{"compound": "GaP", "system": "Ga antisite on the P site, energetically preferred configuration in each charge state", "method": "DD-r2SCAN", "remark": "not checked against measurements", "lowest eigenvalue of the elastic dipole tensor in charge state -1, with the Fermi level at the VBM (positive for lattice expansion) [eV]": 0.0, "median eigenvalue of Pij for q = -1 and EF = Ev (positive = lattice expansion) [eV]": 6.6, "most positive principal value of the elastic dipole tensor for charge state -1, Fermi level pinned at the VBM (positive for an expansive defect) [eV]": 6.6}
{"compound": "monoclinic ZrO2", "space_group": "P21/c, #14", "system": "Ta substitutional on Zr neighboring a Ge substitutional on Zr, energetically preferred configuration in each charge state", "method": "DD-r2SCAN", "remark": "not checked against measurements", "lowest eigenvalue of the elastic dipole tensor in charge state +1, with the Fermi level at the VBM (positive for lattice expansion) [eV]": -22.3, "median eigenvalue of Pij for q = +1 and EF = Ev (positive = lattice expansion) [eV]": -13.7, "most positive principal value of the elastic dipole tensor for charge state +1, Fermi level pinned at the VBM (positive for an expansive defect) [eV]": -3.0}
{"compound": "β-Ga2O3", "system": "Sn substitutional on Ga neighboring a N substitutional on O, energetically preferred configuration in each charge state", "method": "DD-r2SCAN", "remark": "the pair may not be bound; not checked against measurements", "lowest eigenvalue of the elastic dipole tensor in charge state +2, with the Fermi level at the VBM (positive for lattice expansion) [eV]": 0.6, "median eigenvalue of Pij for q = +2 and EF = Ev (positive = lattice expansion) [eV]": 13.8, "most positive principal value of the elastic dipole tensor for charge state +2, Fermi level pinned at the VBM (positive for an expansive defect) [eV]": 18.0}
{"compound": "cubic BAs", "system": "Si substitutional on B neighboring a C substitutional on As, energetically preferred configuration in each charge state", "method": "DD-r2SCAN", "remark": "not checked against measurements", "lowest principal elastic dipole moment at charge 0 (positive sign: defect expands the lattice) [eV]": -4.8, "P2 (q = 0), elastic dipole tensor eigenvalue with P1 ≤ P2 ≤ P3 (positive for expansion) [eV]": -4.8, "maximum eigenvalue of the elastic dipole tensor Pij for q = 0 (positive = expansive) [eV]": -3.3}
{"compound": "cubic Y2O3", "space_group": "Ia-3, #206", "system": "N substitutional on O neighboring a Ge substitutional on Y, energetically preferred configuration in each charge state", "method": "DD-r2SCAN", "remark": "not checked against measurements", "lowest eigenvalue of the elastic dipole tensor in charge state -2, with the Fermi level at the VBM (positive for lattice expansion) [eV]": 8.0, "median eigenvalue of Pij for q = -2 and EF = Ev (positive = lattice expansion) [eV]": 9.9, "most positive principal value of the elastic dipole tensor for charge state -2, Fermi level pinned at the VBM (positive for an expansive defect) [eV]": 14.8}
{"compound": "4H-SiC", "system": "Be substitutional on Si neighboring a B substitutional on C, energetically preferred configuration in each charge state", "method": "HSE", "remark": "the pair may not be bound; not checked against measurements", "lowest eigenvalue of the elastic dipole tensor in charge state -3, with the Fermi level at the VBM (positive for lattice expansion) [eV]": 3.0, "median eigenvalue of Pij for q = -3 and EF = Ev (positive = lattice expansion) [eV]": 3.3, "most positive principal value of the elastic dipole tensor for charge state -3, Fermi level pinned at the VBM (positive for an expansive defect) [eV]": 14.7}
{"compound": "diamond cubic Si", "space_group": "Fd-3m", "system": "Pt on Si's site next to Se on Si's site, in its lowest form at each charge", "method": "DD-r2SCAN", "remark": "the spin is unsure", "lowest principal elastic dipole moment at charge 0 (positive sign: defect expands the lattice) [eV]": -9.3, "P2 (q = 0), elastic dipole tensor eigenvalue with P1 ≤ P2 ≤ P3 (positive for expansion) [eV]": 5.8, "maximum eigenvalue of the elastic dipole tensor Pij for q = 0 (positive = expansive) [eV]": 7.4}
{"compound": "sinoite (Si2N2O)", "system": "H in an interstitial position neighboring a N antisite on the O site, energetically preferred configuration in each charge state", "method": "HSEsol", "remark": "the supercell may bias an open shell's anisotropy; not checked against measurements", "lowest eigenvalue of the elastic dipole tensor in charge state +1, with the Fermi level at the VBM (positive for lattice expansion) [eV]": -2.2, "median eigenvalue of Pij for q = +1 and EF = Ev (positive = lattice expansion) [eV]": -1.4, "most positive principal value of the elastic dipole tensor for charge state +1, Fermi level pinned at the VBM (positive for an expansive defect) [eV]": -0.1}